First-principles data

## amorphous SiN (atomic ratio Si:N = 54:46, mass density 2.782 g cm⁻³)
r²SCAN+rVV10 results
remark: a learned potential made the glass
harmonic specific heat at 500 K: 0.934 J g⁻¹ K⁻¹
harmonic specific heat at 600 K: 0.991 J g⁻¹ K⁻¹

## amorphous Sn80Ge20 oxide
r²SCAN+rVV10 results
remark: a learned potential made the glass
harmonic specific heat at 500 K: 0.467 J g⁻¹ K⁻¹
harmonic specific heat at 600 K: 0.484 J g⁻¹ K⁻¹

## amorphous silicon germanium aluminum boron oxide (Ge/(Si+Ge+Al+B) = 0.29, Al/(Si+Ge+Al+B) = 0.13, B/(Si+Ge+Al+B) = 0.12)
r²SCAN+rVV10 results
remark: a learned potential made the glass
harmonic specific heat at 500 K: 0.834 J g⁻¹ K⁻¹
harmonic specific heat at 600 K: 0.884 J g⁻¹ K⁻¹

## amorphous B32Ge23Zr23Si22 oxide
r²SCAN+rVV10 results
remark: a learned potential made the glass
harmonic specific heat at 100 K: 0.238 J g⁻¹ K⁻¹
harmonic specific heat at 150 K: 0.352 J g⁻¹ K⁻¹
harmonic specific heat at 200 K: 0.445 J g⁻¹ K⁻¹
harmonic specific heat at 250 K: 0.521 J g⁻¹ K⁻¹
harmonic specific heat at room temperature: 0.584 J g⁻¹ K⁻¹
harmonic specific heat at 400 K: 0.678 J g⁻¹ K⁻¹

## amorphous Fe–Zr–B (63 at.% Fe, 15 at.% Zr and 22 at.% B)
DFT (r2SCAN) results
remark: a learned potential made the glass
harmonic specific heat at 500 K: 0.459 J g⁻¹ K⁻¹
harmonic specific heat at 600 K: 0.467 J g⁻¹ K⁻¹

## amorphous Fe–W–B (75 at.% Fe, 10 at.% W and 15 at.% B)
DFT (r2SCAN) results
remark: a learned potential made the glass
harmonic specific heat at 100 K: 0.193 J g⁻¹ K⁻¹
harmonic specific heat at 150 K: 0.267 J g⁻¹ K⁻¹
harmonic specific heat at 200 K: 0.309 J g⁻¹ K⁻¹
harmonic specific heat at 250 K: 0.335 J g⁻¹ K⁻¹
harmonic specific heat at room temperature: 0.352 J g⁻¹ K⁻¹
harmonic specific heat at 400 K: 0.370 J g⁻¹ K⁻¹

## amorphous Fe–Co–B (72 at.% Fe, 14 at.% Co and 14 at.% B)
DFT (r2SCAN) results
remark: a learned potential made the glass
harmonic specific heat at 500 K: 0.475 J g⁻¹ K⁻¹
harmonic specific heat at 600 K: 0.482 J g⁻¹ K⁻¹

## amorphous Fe–W–Si–B (69 at.% Fe, 5 at.% W, 15 at.% Si and 11 at.% B)
DFT (r2SCAN) results
remark: a learned potential made the glass
harmonic specific heat at 500 K: 0.442 J g⁻¹ K⁻¹
harmonic specific heat at 600 K: 0.449 J g⁻¹ K⁻¹

## amorphous Ta57Hf36Si7 oxide
r²SCAN+rVV10 results
remark: a learned potential made the glass
harmonic specific heat at 500 K: 0.349 J g⁻¹ K⁻¹
harmonic specific heat at 600 K: 0.362 J g⁻¹ K⁻¹

## amorphous Fe75B25
DFT (r2SCAN) results
remark: a learned potential made the glass
harmonic specific heat at 100 K: 0.227 J g⁻¹ K⁻¹
harmonic specific heat at 150 K: 0.331 J g⁻¹ K⁻¹
harmonic specific heat at 200 K: 0.397 J g⁻¹ K⁻¹
harmonic specific heat at 250 K: 0.440 J g⁻¹ K⁻¹
harmonic specific heat at room temperature: 0.469 J g⁻¹ K⁻¹
harmonic specific heat at 400 K: 0.503 J g⁻¹ K⁻¹

## amorphous Al65Ca19B16 oxynitride with 38% N
r²SCAN+rVV10 results
remark: a learned potential made the glass
harmonic specific heat at 500 K: 0.993 J g⁻¹ K⁻¹
harmonic specific heat at 600 K: 1.05 J g⁻¹ K⁻¹

## amorphous silicon aluminum sodium oxide (Al/(Si+Al+Na) = 0.15, Na/(Si+Al+Na) = 0.12)
r²SCAN+rVV10 results
remark: a learned potential made the glass; the cells have voids
harmonic specific heat at 100 K: 0.290 J g⁻¹ K⁻¹
harmonic specific heat at 150 K: 0.443 J g⁻¹ K⁻¹
harmonic specific heat at 200 K: 0.569 J g⁻¹ K⁻¹
harmonic specific heat at 250 K: 0.675 J g⁻¹ K⁻¹
harmonic specific heat at room temperature: 0.763 J g⁻¹ K⁻¹
harmonic specific heat at 400 K: 0.896 J g⁻¹ K⁻¹

## amorphous AlBON (31.7 at.% Al, 12.3 at.% B, 35.8 at.% O and 20.1 at.% N)
r²SCAN+rVV10 results
remark: a learned potential made the glass
harmonic specific heat at 500 K: 1.07 J g⁻¹ K⁻¹
harmonic specific heat at 600 K: 1.14 J g⁻¹ K⁻¹

## amorphous Si–Te (19 at.% Si and 81 at.% Te)
r²SCAN+rVV10 results
remark: a learned potential made the glass
harmonic specific heat at 100 K: 0.170 J g⁻¹ K⁻¹
harmonic specific heat at 150 K: 0.193 J g⁻¹ K⁻¹
harmonic specific heat at 200 K: 0.206 J g⁻¹ K⁻¹
harmonic specific heat at 250 K: 0.213 J g⁻¹ K⁻¹
harmonic specific heat at room temperature: 0.218 J g⁻¹ K⁻¹
harmonic specific heat at 400 K: 0.222 J g⁻¹ K⁻¹

## amorphous aluminum zirconium titanium hafnium oxide (Zr/(Al+Zr+Ti+Hf) = 0.16, Ti/(Al+Zr+Ti+Hf) = 0.1, Hf/(Al+Zr+Ti+Hf) = 0.05)
r²SCAN+rVV10 results
remark: a learned potential made the glass
harmonic specific heat at 500 K: 0.770 J g⁻¹ K⁻¹
harmonic specific heat at 600 K: 0.806 J g⁻¹ K⁻¹

## amorphous BSiON (20.3 at.% B, 19.5 at.% Si, 42.2 at.% O and 18.1 at.% N)
r²SCAN+rVV10 results
remark: a learned potential made the glass
harmonic specific heat at 500 K: 1.08 J g⁻¹ K⁻¹
harmonic specific heat at 600 K: 1.17 J g⁻¹ K⁻¹